At the r²SCAN+rVV10 level, a shorted capacitor of polar (Pca21) Hf0.5Zr0.5O2 (001) between RuAl(110) electrodes (8 cation planes thick, ordered alloy, CsCl-type RuAl strained to fit the film, abrupt single-domain model, polarization counted from cubic fluorite, with 1/2 O removed and 1/2 F added for each outermost cation at its top interface, polarized away from the top interface, at the interface that the polarization points toward) (remark: not checked against measurements; the film reconstructed here) shows an area-normalised count of contacts from film oxygen to electrode aluminum of 5.0 per nm², a shortest O(film)–Al(electrode) distance of 1.83 Å, an average length of interfacial contacts between O atoms of the film and Al atoms of the electrode of 1.91 Å, an area-normalised count of contacts from film oxygen to electrode ruthenium of 5.0 per nm², a shortest O(film)–Ru(electrode) distance of 2.17 Å and an average length of interfacial contacts between O atoms of the film and Ru atoms of the electrode of 2.25 Å.